splitting of Al(C2H5)2Cl* into Al(C2H5)Cl* and C2H5* on the Al3Ta(110) surface with aluminum as the outermost layer
functional: harmonic transition-state theory on optB88-vdW//rev-vdW-DF2
remark: the same calculation in rev-vdW-DF2 missed its lab check on barriers; no saddle was found on the path
log10 of the forward rate constant in s⁻¹ (200 °C): 11.8
log10 of the forward rate constant in s⁻¹ (300 °C): 12.3
log10 of the forward rate constant in s⁻¹ (400 °C): 12.6
log10 of the backward rate constant in s⁻¹ (300 °C, per site at unit coverages): 13.1
log10 of the reaction probability per collision from the gas (300 °C): 0.0

the reaction cyclo[C(CH2CH3)(SiH2)CHCHCHCH]* → (EtCp)* + SiH2* on Si-terminated CoSi2(111)
functional: harmonic transition-state theory on optB88-vdW//rev-vdW-DF2
remark: the same calculation in rev-vdW-DF2 missed its lab check on barriers
log10 of the forward rate constant in s⁻¹ (200 °C): 8.5
log10 of the forward rate constant in s⁻¹ (300 °C): 9.3
log10 of the forward rate constant in s⁻¹ (400 °C): 9.9
log10 of the backward rate constant in s⁻¹ (300 °C, per site at unit coverages): 5.0

step with initial state cyclo[C(C(C)(CH2))CHCHC(CH2)CHCH]* and final state cyclo[C(C(C)(CH))CHCHC(CH2)CHCH]* + H* on Ru (0001)
functional: harmonic transition-state theory on optB88-vdW//rev-vdW-DF2
remark: the same calculation in rev-vdW-DF2 missed its lab check on barriers
log10 of the forward rate constant in s⁻¹ (200 °C): 5.7
log10 of the forward rate constant in s⁻¹ (300 °C): 7.1
log10 of the forward rate constant in s⁻¹ (400 °C): 8.0
log10 of the backward rate constant in s⁻¹ (300 °C, per site at unit coverages): 8.3

splitting of SiCl3N(CH3)2* into N(CH3)2* and SiCl3* on the NiSi2(111) surface with silicon as the outermost layer
functional: harmonic transition-state theory on r2SCAN+rVV10//rev-vdW-DF2
remark: the same calculation in rev-vdW-DF2 missed its lab check on barriers; only an estimate, as no saddle converged; further bonds break past the saddle
log10 of the forward rate constant in s⁻¹ (200 °C): 3.2
log10 of the forward rate constant in s⁻¹ (300 °C): 4.5
log10 of the forward rate constant in s⁻¹ (400 °C): 5.5
log10 of the backward rate constant in s⁻¹ (300 °C, per site at unit coverages): -3.4
log10 of the reaction probability per collision from the gas (300 °C): -7.9

adsorbed RuCl2(CO)3 + adsorbed H → adsorbed RuCl(CO)3 + adsorbed HCl on Al-terminated RuAl(100)
functional: harmonic transition-state theory on rev-vdW-DF2
remark: this method missed its lab check on barriers; only an estimate, as no saddle converged
log10 of the forward rate constant in s⁻¹ (200 °C, per site at unit coverages): -6.0
log10 of the forward rate constant in s⁻¹ (300 °C, per site at unit coverages): -2.7
log10 of the forward rate constant in s⁻¹ (400 °C, per site at unit coverages): -0.4
log10 of the backward rate constant in s⁻¹ (300 °C, per site at unit coverages): 6.0

TaN(10-11) surface reaction Ta(NH2)I4* → Ta(NH)I4* + H* (ε phase, N-terminated slab)
functional: harmonic transition-state theory on optB88-vdW//rev-vdW-DF2
remark: the same calculation in rev-vdW-DF2 missed its lab check on barriers; the barrier may be far too high, as the path may not begin at the reactant's lowest pose
log10 of the forward rate constant in s⁻¹ (200 °C): 2.6
log10 of the forward rate constant in s⁻¹ (300 °C): 4.4
log10 of the forward rate constant in s⁻¹ (400 °C): 5.6
log10 of the backward rate constant in s⁻¹ (300 °C, per site at unit coverages): -5.5

loss of one Cl atom from adsorbed AlBr2Cl to the surface, forming AlBr2* and Cl*, on Al-terminated Al3Ti(110)
functional: harmonic transition-state theory on r2SCAN+rVV10//rev-vdW-DF2
remark: the same calculation in rev-vdW-DF2 missed its lab check on barriers
log10 of the forward rate constant in s⁻¹ (200 °C): 10.4
log10 of the forward rate constant in s⁻¹ (300 °C): 10.8
log10 of the forward rate constant in s⁻¹ (400 °C): 11.1
log10 of the backward rate constant in s⁻¹ (300 °C, per site at unit coverages): 11.7
log10 of the reaction probability per collision from the gas (300 °C): 0.0

CH3CNCH* → CH2CNCH* + H* on Ir(111)
functional: harmonic transition-state theory on rev-vdW-DF2
remark: this method missed its lab check on barriers
log10 of the forward rate constant in s⁻¹ (200 °C): 7.7
log10 of the forward rate constant in s⁻¹ (300 °C): 8.6
log10 of the forward rate constant in s⁻¹ (400 °C): 9.2
log10 of the backward rate constant in s⁻¹ (300 °C, per site at unit coverages): 7.4

the reaction MoO2Br2* + Al* → MoO2Br* + AlBr* on Mo(111)
functional: harmonic transition-state theory on RPBE//rev-vdW-DF2
log10 of the forward rate constant in s⁻¹ (200 °C, per site at unit coverages): 5.0
log10 of the forward rate constant in s⁻¹ (300 °C, per site at unit coverages): 6.3
log10 of the forward rate constant in s⁻¹ (400 °C, per site at unit coverages): 7.3
log10 of the backward rate constant in s⁻¹ (300 °C, per site at unit coverages): 3.4

AlH(CH3)2Br* + ScBr2* -> Al(CH3)2Br* + ScHBr2* on Al/Sc-terminated Al3Sc (111)
functional: harmonic transition-state theory on rev-vdW-DF2
remark: this method missed its lab check on barriers; the saddle is only one stage's, and another may be higher; the barrier may be too low, as DFT didn't follow the whole path; DFT didn't follow the whole path
log10 of the forward rate constant in s⁻¹ (200 °C, per site at unit coverages): 13.0
log10 of the forward rate constant in s⁻¹ (300 °C, per site at unit coverages): 13.1
log10 of the forward rate constant in s⁻¹ (400 °C, per site at unit coverages): 13.1
log10 of the backward rate constant in s⁻¹ (300 °C, per site at unit coverages): 11.7

reaction WCl5* + H* → WCl4* + HCl* on the W(110) surface
functional: harmonic transition-state theory on r2SCAN+rVV10//rev-vdW-DF2
remark: the same calculation in rev-vdW-DF2 missed its lab check on barriers; the barrier may be far too high, as the path may not begin at the reactant's lowest pose; only an estimate, as no saddle converged
log10 of the forward rate constant in s⁻¹ (200 °C, per site at unit coverages): -10.7
log10 of the forward rate constant in s⁻¹ (300 °C, per site at unit coverages): -6.0
log10 of the forward rate constant in s⁻¹ (400 °C, per site at unit coverages): -2.8
log10 of the backward rate constant in s⁻¹ (300 °C, per site at unit coverages): 7.4

surface reaction CH3O_ads → HCHO_ads + H_ads on C54-type TiSi2(131) terminated by both Si and Ti atoms (axis convention a < b < c)
functional: harmonic transition-state theory on optB88-vdW//rev-vdW-DF2
remark: the same calculation in rev-vdW-DF2 missed its lab check on barriers; the surface itself rearranges; the barrier may be too low, as DFT didn't follow the whole path
log10 of the forward rate constant in s⁻¹ (200 °C): -1.9
log10 of the forward rate constant in s⁻¹ (300 °C): 0.4
log10 of the forward rate constant in s⁻¹ (400 °C): 2.0
log10 of the backward rate constant in s⁻¹ (300 °C, per site at unit coverages): 5.2

CH3CHCHC* → CH3CCHC* + H* on Co(0001)
functional: harmonic transition-state theory on r2SCAN+rVV10//rev-vdW-DF2
remark: the same calculation in rev-vdW-DF2 missed its lab check on barriers
log10 of the forward rate constant in s⁻¹ (200 °C): 8.0
log10 of the forward rate constant in s⁻¹ (300 °C): 8.9
log10 of the forward rate constant in s⁻¹ (400 °C): 9.5
log10 of the backward rate constant in s⁻¹ (300 °C, per site at unit coverages): 8.4

the reaction Ni(CH2CHCH2)(Cp)* → Ni(CH2CHCH)(Cp)* + H* on Ni-terminated δ-Ni2Si(100) (axes b < a < c)
functional: harmonic transition-state theory on RPBE//rev-vdW-DF2
log10 of the forward rate constant in s⁻¹ (200 °C): 8.6
log10 of the forward rate constant in s⁻¹ (300 °C): 9.3
log10 of the forward rate constant in s⁻¹ (400 °C): 9.8
log10 of the backward rate constant in s⁻¹ (300 °C, per site at unit coverages): 10.2
log10 of the reaction probability per collision from the gas (300 °C): 0.0

SiI_ads + H_ads -> HI_ads + Si_ads on Mo3Si(110) (Si-terminated)
functional: harmonic transition-state theory on r2SCAN+rVV10//rev-vdW-DF2
remark: the same calculation in rev-vdW-DF2 missed its lab check on barriers; the path may rise further; only an estimate, as no saddle converged
log10 of the forward rate constant in s⁻¹ (200 °C, per site at unit coverages): -3.2
log10 of the forward rate constant in s⁻¹ (300 °C, per site at unit coverages): -0.2
log10 of the forward rate constant in s⁻¹ (400 °C, per site at unit coverages): 1.9
log10 of the backward rate constant in s⁻¹ (300 °C, per site at unit coverages): 4.7

reaction Zr(Cp)* → Zr(cyclo[CCHCHCHCH])* + H* on Si-terminated ZrSi2(021) (axes c < a < b)
functional: harmonic transition-state theory on RPBE//rev-vdW-DF2
log10 of the forward rate constant in s⁻¹ (200 °C): -8.4
log10 of the forward rate constant in s⁻¹ (300 °C): -4.8
log10 of the forward rate constant in s⁻¹ (400 °C): -2.3
log10 of the backward rate constant in s⁻¹ (300 °C, per site at unit coverages): 1.5

bond-breaking step that turns adsorbed CH2NCHC into adsorbed CHNCHC plus hydrogen adatom on Co/Si-terminated CoSi(100)
functional: harmonic transition-state theory on optB88-vdW//rev-vdW-DF2
remark: the same calculation in rev-vdW-DF2 missed its lab check on barriers
log10 of the forward rate constant in s⁻¹ (200 °C): 6.3
log10 of the forward rate constant in s⁻¹ (300 °C): 7.5
log10 of the forward rate constant in s⁻¹ (400 °C): 8.4
log10 of the backward rate constant in s⁻¹ (300 °C, per site at unit coverages): 8.6

reaction H2* + Cl* → HCl* + H* on Al/Ni-terminated NiAl(110)
functional: harmonic transition-state theory on optB88-vdW//rev-vdW-DF2
remark: the same calculation in rev-vdW-DF2 missed its lab check on barriers; DFT didn't follow the whole path
log10 of the forward rate constant in s⁻¹ (200 °C, per site at unit coverages): 1.4
log10 of the forward rate constant in s⁻¹ (300 °C, per site at unit coverages): 2.9
log10 of the forward rate constant in s⁻¹ (400 °C, per site at unit coverages): 4.0
log10 of the backward rate constant in s⁻¹ (300 °C, per site at unit coverages): 10.0

surface reaction CH3OH* → CH3O* + H* on the Si-terminated PtSi(011) surface (axes b < a < c)
functional: harmonic transition-state theory on rev-vdW-DF2
remark: this method missed its lab check on barriers
log10 of the forward rate constant in s⁻¹ (200 °C): 11.1
log10 of the forward rate constant in s⁻¹ (300 °C): 11.4
log10 of the forward rate constant in s⁻¹ (400 °C): 11.6
log10 of the backward rate constant in s⁻¹ (300 °C, per site at unit coverages): -2.4
log10 of the reaction probability per collision from the gas (300 °C): 0.0

H abstraction from adsorbed SiHOC(CH3)(CHC(CH3)(O)), giving SiOC(CH3)(CHC(CH3)(O))* + H*, on Rh(211)
functional: harmonic transition-state theory on optB88-vdW//rev-vdW-DF2
remark: the same calculation in rev-vdW-DF2 missed its lab check on barriers; a bond is so stretched that an adsorbate may be little more than its pieces
log10 of the forward rate constant in s⁻¹ (200 °C): 12.8
log10 of the forward rate constant in s⁻¹ (300 °C): 12.8
log10 of the forward rate constant in s⁻¹ (400 °C): 12.8

reaction cyclo[CH(SiH)CHCHCHCH]* → cyclo[CH(Si)CHCHCHCH]* + H* on Ni/Si-terminated NiSi(010) (axes b < a < c)
functional: harmonic transition-state theory on RPBE//rev-vdW-DF2
log10 of the forward rate constant in s⁻¹ (200 °C): 7.3
log10 of the forward rate constant in s⁻¹ (300 °C): 8.4
log10 of the forward rate constant in s⁻¹ (400 °C): 9.1

bond-breaking step that turns adsorbed HN(CH3)2 into adsorbed N(CH3)2 plus hydrogen adatom on Hf/N-terminated HfN(100)
functional: harmonic transition-state theory on rev-vdW-DF2
remark: this method missed its lab check on barriers; the program warned about an electronic state
log10 of the forward rate constant in s⁻¹ (200 °C): 4.8
log10 of the forward rate constant in s⁻¹ (300 °C): 6.2
log10 of the forward rate constant in s⁻¹ (400 °C): 7.3
log10 of the backward rate constant in s⁻¹ (300 °C, per site at unit coverages): -0.6
log10 of the reaction probability per collision from the gas (300 °C): -0.7

reaction AlCpCl2* → AlCl2* + (Cp)* on Al-terminated θ-CuAl2(001)
functional: harmonic transition-state theory on optB88-vdW//rev-vdW-DF2
remark: the same calculation in rev-vdW-DF2 missed its lab check on barriers
log10 of the forward rate constant in s⁻¹ (200 °C): 7.9
log10 of the forward rate constant in s⁻¹ (300 °C): 8.4
log10 of the forward rate constant in s⁻¹ (400 °C): 8.8
log10 of the backward rate constant in s⁻¹ (300 °C, per site at unit coverages): 7.7
log10 of the reaction probability per collision from the gas (300 °C): 0.0

Langmuir–Hinshelwood step HI* + O* → OH* + I* on Si-terminated NbSi2(10-12)
functional: harmonic transition-state theory on rev-vdW-DF2
remark: this method missed its lab check on barriers; the surface itself rearranges
log10 of the forward rate constant in s⁻¹ (200 °C, per site at unit coverages): 12.0
log10 of the forward rate constant in s⁻¹ (300 °C, per site at unit coverages): 12.0
log10 of the forward rate constant in s⁻¹ (400 °C, per site at unit coverages): 12.1
log10 of the backward rate constant in s⁻¹ (300 °C, per site at unit coverages): 3.8

reaction Mo(N(CH3)2)3(NH2)* → Mo(N(CH3)2)3* + NH2* on Mo/N-terminated β-Mo2N(001)
functional: harmonic transition-state theory on RPBE//rev-vdW-DF2
log10 of the forward rate constant in s⁻¹ (200 °C): 10.7
log10 of the forward rate constant in s⁻¹ (300 °C): 11.3
log10 of the forward rate constant in s⁻¹ (400 °C): 11.7
log10 of the backward rate constant in s⁻¹ (300 °C, per site at unit coverages): 5.3

Co(NO)* → Co* + NO* on the Al/Co-terminated (110) surface of CoAl
functional: harmonic transition-state theory on r2SCAN+rVV10//rev-vdW-DF2
remark: the same calculation in rev-vdW-DF2 missed its lab check on barriers; the energy of spin polarization is rev-vdW-DF2's; the saddle has no imaginary mode on a rigid slab; may be too high, as its change with spin is borrowed; an earlier saddle may be higher; the slab's lower magnetic state isn't used
log10 of the forward rate constant in s⁻¹ (200 °C): 9.6
log10 of the forward rate constant in s⁻¹ (300 °C): 10.0
log10 of the forward rate constant in s⁻¹ (400 °C): 10.3

reaction Si(CH3)2(N(C(CH3)(NCH(CH3)2))(CH(CH3)2))* → Si(CH3)(N(C(CH3)(NCH(CH3)2))(CH(CH3)2))* + CH3* on Cu(111)
functional: harmonic transition-state theory on optB88-vdW//rev-vdW-DF2
remark: the same calculation in rev-vdW-DF2 missed its lab check on barriers; a lower path, on which other bonds change too, may exist; the barrier may be too low, as DFT didn't follow the whole path
log10 of the forward rate constant in s⁻¹ (200 °C): -3.4
log10 of the forward rate constant in s⁻¹ (300 °C): -0.5
log10 of the forward rate constant in s⁻¹ (400 °C): 1.5
log10 of the backward rate constant in s⁻¹ (300 °C, per site at unit coverages): 5.7

C2H5* → CH3CH* + H* on Pt(111)
functional: harmonic transition-state theory on optB88-vdW//rev-vdW-DF2
remark: the same calculation in rev-vdW-DF2 missed its lab check on barriers
log10 of the forward rate constant in s⁻¹ (200 °C): 4.9
log10 of the forward rate constant in s⁻¹ (300 °C): 6.2
log10 of the forward rate constant in s⁻¹ (400 °C): 7.2
log10 of the backward rate constant in s⁻¹ (300 °C, per site at unit coverages): 6.6

reaction TiCp(NH)Cl3* → TiCpCl3* + NH* on N/Ti-terminated TiN(100)
functional: harmonic transition-state theory on r2SCAN+rVV10//rev-vdW-DF2
remark: the same calculation in rev-vdW-DF2 missed its lab check on barriers
log10 of the forward rate constant in s⁻¹ (200 °C): -9.0
log10 of the forward rate constant in s⁻¹ (300 °C): -4.9
log10 of the forward rate constant in s⁻¹ (400 °C): -2.0
log10 of the backward rate constant in s⁻¹ (300 °C, per site at unit coverages): 6.5

the reaction Si2Cl6* → 2 SiCl3* on Si-terminated hexagonal MoSi2(10-11)
functional: harmonic transition-state theory on rev-vdW-DF2
remark: this method missed its lab check on barriers; a lower path, on which other bonds change too, may exist; only an estimate, as no saddle converged
log10 of the forward rate constant in s⁻¹ (200 °C): -0.6
log10 of the forward rate constant in s⁻¹ (300 °C): 1.8
log10 of the forward rate constant in s⁻¹ (400 °C): 3.5
log10 of the backward rate constant in s⁻¹ (300 °C, per site at unit coverages): -5.3
log10 of the reaction probability per collision from the gas (300 °C): -10.7

Al–ligand bond cleavage in Al(N(CH3)2)Br2* yielding AlBr2* + N(CH3)2* on the Al-terminated γ-TiAl (110) facet
functional: harmonic transition-state theory on RPBE//rev-vdW-DF2
log10 of the forward rate constant in s⁻¹ (200 °C): 5.3
log10 of the forward rate constant in s⁻¹ (300 °C): 6.7
log10 of the forward rate constant in s⁻¹ (400 °C): 7.7
log10 of the backward rate constant in s⁻¹ (300 °C, per site at unit coverages): 8.2
log10 of the reaction probability per collision from the gas (300 °C): -0.6

reaction Ni(acac)* + O* → Ni(CH3C(O)CHC(CH2)O)* + OH* on Ni(111), acac: acetylacetonate
functional: harmonic transition-state theory on r2SCAN+rVV10//rev-vdW-DF2
remark: the same calculation in rev-vdW-DF2 missed its lab check on barriers; the barrier may be too low, as DFT didn't follow the whole path
log10 of the forward rate constant in s⁻¹ (200 °C, per site at unit coverages): 6.4
log10 of the forward rate constant in s⁻¹ (300 °C, per site at unit coverages): 7.3
log10 of the forward rate constant in s⁻¹ (400 °C, per site at unit coverages): 8.0
log10 of the backward rate constant in s⁻¹ (300 °C, per site at unit coverages): 4.5